r²SCAN run on 180-degree domain wall lying in (110) in ferroelectric Pca21 HfO₂, with the tetragonal pattern kept and the polar layers in register (remark: not checked against measurements) finished: areal energy density of the domain wall = 372.4 mJ/m², wall-migration barrier for the entire wall advancing one step, each O staying in its own cation tetrahedron = 71.3 mJ/m², ΔP across the domain wall with O confined to its cation tetrahedron = 104.2 μC/cm²
PBEsol run on polar orthorhombic (Pca21) Hf₀.₅Zr₀.₅O₂ with Sn on 6.25% of the cation sites, biaxially strained (-2%) (001) film, one Hf₁₅Zr₁₅Sn₂O₆₄ special quasi-random supercell, monodomain state, direction 1 the long axis and direction 3 the polar axis, with P measured from fluorite (remark: not checked against measurements) finished: elastic stiffness coefficient c44 (Voigt notation) = 90 GPa, elastic stiffness coefficient c55 (Voigt notation) = 96 GPa, elastic stiffness coefficient c66 (Voigt notation) = 143 GPa
LDA run on h-BN-like GaN with 33.3% Y substitution on the cation sublattice, layers constrained to be planar, on a wurtzite-phase (0001) template at -2% epitaxial strain, single quasirandom Ga₃₂Y₁₆N₄₈ supercell (remark: the same calculation in HSE06 missed its lab check) finished: computed band gap (counting any defect levels) = 1.54 eV
r2SCAN-D4/SMD//B3LYP-D4 with 12 explicit outer waters run on aqueous acid–base equilibrium [Cr(OH)₃(H₂O)₃] ⇌ H⁺ + [Cr(OH)₄(H₂O)₂]⁻ (remark: the same calculation in ωB97M-V/SMD missed its lab check; the method's mean absolute error on like measurements is 2.6 log units) finished: acid dissociation constant (pKa) at 25 °C = 6.7
r²SCAN run on alpha-Al₂O₃, Niᵢ, charge 0, atom: Al with 5 O at 1.77 to 2.05 Å and 1 Ni at 2.15 Å, 2.2 Å from the defect finished: ground-state q_Bader(Al) = 2.46 e, Δq_Bader(Al) relative to the pristine bulk = -0.06 e
rev-vdW-DF2 run on W(110) slab with a CO adsorbate layer, in-plane cell area 1.14 nm² (remark: at best metastable in rev-vdW-DF2; a forced packing, past saturation) finished: Φ at 18.4 adsorbates per nm² = 6.98 eV, average QTAIM (Bader) charge per adsorbate at 18.4 nm⁻² = -0.37 e
transition-state theory on optB88-vdW//r2SCAN+rVV10 run on pristine Mo(110), reaction MoCp2H2 → C10H11Mo* + H* (by C-H scission; MoCp2H2 = bis(cyclopentadienyl)dihydridomolybdenum) at a full inhibitor layer of acetylacetone (enol) (bound by Hacac → C5H7O2* + ½ H2; 3.3 per nm²), in-plane cell area 1.54 nm², pressure of the gas 10 Pa (remark: not checked against measurements; a higher saddle may lie on the way; a product has no bond to the surface, and might desorb; with estimated vibrations) finished: log10(k_rev/s⁻¹) at 250 °C = -5.7
r2SCAN+rVV10 run on a-SiO₂ with a surface OH coverage of 4.1 per nm², tricarbonyl(cycloheptatriene)molybdenum adsorbed on a full inhibitor layer of (dimethylamino)trimethylsilane (bound by SiMe3(NMe2) + H* → SiC3H9* + C2H7N; 2.8 per nm²), A = 1.45 nm² per cell (remark: one patch of a glass that a learned potential made; the slab has a lower form) finished: shortest O–H distance between the molecule and an inhibitor (O in the molecule, H in the inhibitor) = 2.54 Å, height of the precursor Mo atom above the topmost heavy atom of the undisturbed layer = 1.7 Å, adsorbate net charge from Bader analysis = -0.03 e
ωB97M-V/SMD//B3LYP-D4 with 12 explicit outer waters and a learned potential's vibrations run on aqueous conversion of [Co(C3H4N2)(OH)(H2O)4]⁺ (octahedral, quartet, ligand bound by 1 ring N, protonated at ring N) to [Co(C3H3N2)(H2O)5]⁺ (octahedral, quartet, ligand bound by 1 ring N), balanced by liquid water; ligand, in any protonation state: pyrazole (remark: not checked against measurements; unsure by about 10 kJ/mol) finished: standard ΔG at 25 °C = 2.0 kJ mol⁻¹
r²SCAN run on amorphous InGaZnO4, Ga atom (bonded to 4 O; 3.63 Å from the defect) at interstitial H (charge -1; as H on metal; nearest metals In at 1.7 Å, Ga at 1.9 Å, Ga at 2.9 Å, In at 3.4 Å and In at 3.5 Å) (remark: not checked against measurements; a learned potential made the glass; usually not the lowest form at this charge; without the cell's charged background, about 0.2 eV higher per unit of positive charge; with the core hole its sign may differ) finished: Ga 1s XPS binding energy shift (initial-state approximation) referenced to the mean of all Ga sites in the defect-free film = -0.11 eV, defect-induced initial-state shift in the Ga 1s binding energy of the same atom = -0.19 eV
PBEsol + Boltzmann transport with a constant mean free path run on BCoW in Pnma, #62, structure optimized with r2SCAN, axes chosen so that c > a > b (remark: not checked against measurements) finished: three-axis average of the transverse orbital MR at a field-mean free path product of 100 T nm = 2.4 %, three-axis average of the transverse orbital MR at a field-mean free path product of 1000 T nm = 67 %, orbital LMR at B × MFP = 100 T nm (mean of three axes) = 0.79 %, orbital LMR at B × MFP = 1000 T nm (mean of three axes) = 13 %
LDA run on polar orthorhombic (Pca21) HfO₂ with Ce on 6.25% of the cation sites, Hf₃₀Ce₂O₆₄ SQS (one configuration), (111) film strained biaxially by -2%, collective polarization reversal, anions crossing the cation planes, Pbcm-mediated (remark: not checked against measurements) finished: activation barrier for ferroelectric switching = 142.1 meV per formula unit, E_reversed − E_initial (dopants fixed in place) = 6.1 meV per formula unit, half of the polarisation reversal 2P_s along the c-axis = 67.5 μC/cm²
optB88-vdW//r2SCAN+rVV10 run on hydroxylated monoclinic ZrO2(-111), with 4.5 bridging OH per nm², reaction C4H9S* + H2 → BuSH + H* at a full inhibitor layer of butanethiol (bound by BuSH + OH* → C4H9S* + H2O; 3.0 per nm²), 1.33 nm² cell (remark: r2SCAN+rVV10 missed its lab check on layers' densities and losses; a higher saddle may lie on the way; the reference surface relaxed to a lower form; the surface rearranged as it relaxed) finished: activation energy from the adsorbed state = 0.86 eV, ETS relative to the separated reactants = 0.77 eV
B2GP-PLYP-D3(BJ)//ωB97X-D3(BJ) run on gas-phase ion-pair formation e⁻ + SiH3(NHMe) → SiH3⁻ + NHMe⁺ (rearranged) + e⁻ (remark: not checked against measurements) finished: thermochemical threshold Eth(0 K) = 8.76 eV
optB88-vdW//r2SCAN+rVV10 run on TiN (100), bare, reaction [C2H3O2]* + TiCl4 → Cl* + [C2H3O2]TiCl3* at a full inhibitor layer of acetic acid (bound by AcOH → C2H3O2* + ½ H2; 5.6 per nm²), A = 1.78 nm² per cell (remark: not checked against measurements) finished: ΔE_rxn (separated reactants → adsorbed products) = -0.34 eV
HSE06 run on tetragonal GeO₂, V_O–V_O center, lowest-energy configuration for each charge state (remark: the supercell may bias an open shell's anisotropy; it may have changed its form; not checked against measurements) finished: ε(+1/0) − E_VBM at +2% biaxial (001) strain = 3.105 eV